Computed values

Compound	System	Functional	Remark	Result
Cl-covered Si(001)-2×1, strained by +3.0% in its plane	reaction H2(g) + Cl* → H* + HCl(g) (exchange with a surface group; the two bonds swap partners) at a surface Si atom, 2.51 nm² cell	rev-vdW-DF2//r2SCAN+rVV10	not checked against measurements	activation energy from the adsorbed state 1.82 eV; apparent activation energy (TS relative to the separated reactants) 1.79 eV; reverse activation barrier measured from the adsorbed final state 1.14 eV
a-Si3N4 slab terminated by NH2 (4.3 nm⁻²) and NH (4.3 nm⁻²)	reaction N-H* + Ru(PhEt)(Et-chd) → N-Ru(Et-chd)(PhEt·H)* (Ru(PhEt)(Et-chd) = (1-ethyl-1,4-cyclohexadiene)(ethylbenzene)ruthenium) at a full inhibitor layer of acetylacetone (enol) (bound by Hacac + NH2* → C5H7O2* + NH3; 3.4 per nm²), in-plane cell area 1.16 nm²	HSE06-D3(BJ)//r2SCAN+rVV10	not checked against measurements; crowded by its periodic images; from a constrained structure, not a true saddle; its edge-sharing tetrahedra may be unusually reactive; one patch of a glass that a learned potential made; the slab has a lower form	activation barrier from the adsorbed state 8.68 eV
amorphous SiO2 with 4.1 OH per nm²	etch step (*O)2SiCl2 + HF(g) → (*O)SiCl2F + *OH (HF breaking the Si-O back bond; once the site has reacted with 1 HCl), at the Si that starts bonded to O at 1.60, O at 1.61, Cl at 2.02 and Cl at 2.04 Å, whose 1.61 Å bond breaks, 1.45 nm² cell	r2SCAN+rVV10	this method missed its lab check on barriers; one patch of a glass that a learned potential made; one site of one small amorphous model; the surface is metastable, as it has a lower form	activation energy from the adsorbed state 1.43 eV; E(TS) − E(separated reactants) 0.73 eV; backward activation energy Ea,b 1.47 eV
bare Cu(111)	reaction MoCl4* → MoCl3* + Cl* (further dissociation; following MoCl5 → MoCl4* + Cl*; the grafted Mo is bonded to three Cu of the surface), 0.88 nm² cell	rev-vdW-DF2//r2SCAN+rVV10	not checked against measurements; a lower path may exist; the saddle may be that of another motion	Ea 0.47 eV; ΔE‡_rev 0.04 eV